Simulation summary

formula, symmetry, theory, hole mass (harmonic mean over directions) [m_e]
InSiCN, P3m1, DFT (LDA), 0.537